First-principles data

monoclinic vanadium aluminum germanide (V8AlGe2) (C2/m, No. 12), (100) face, 10.8 Å film / HISS / average DOS within approximately ±0.2 eV of the Fermi level: 0.330 states/eV per atom
tetragonal intermetallic MgPt5Pd2 (I4/mmm, No. 139), (100) face, 7.8 Å film / DFT-PBEsol / average DOS within approximately ±0.2 eV of the Fermi level: 1.181 states/eV per atom
hexagonal intermetallic BaCa3Pd (P6_3/mmc, No. 194) / DFT-PBEsol (remark: doubtful) / average DOS within approximately ±0.2 eV of the Fermi level: 0.931 states/eV per atom
trigonal yttrium gallium iodide (YGaI) (P-3m1, No. 164) / SG4 / average DOS within approximately ±0.2 eV of the Fermi level: 0.254 states/eV per atom
cubic intermetallic TiW2Mn (F-43m, No. 216), (110) face, 6.5 Å film / PBEsol+SOC / average DOS within approximately ±0.2 eV of the Fermi level: 1.139 states/eV per atom / largest local magnetic moment (spin contribution): 2.149 μ_B / maximum magnitude of the site-projected orbital moment: 0.026 μ_B
rhombohedral nickel gold antimonide (Ni3AuSb8) (R-3, No. 148), (0001) face, 7.3 Å film / r²SCAN+rVV10 / average DOS within approximately ±0.2 eV of the Fermi level: 0.766 states/eV per atom
hexagonal intermetallic La3NiSn (P6_3/mmc, No. 194), (10-10) face, 12.8 Å film / DFT-HSE06 / average DOS within approximately ±0.2 eV of the Fermi level: 0.786 states/eV per atom
BaNbRhAs2 (I-4m2) / MS1 / average DOS within approximately ±0.2 eV of the Fermi level: 0.751 states/eV per atom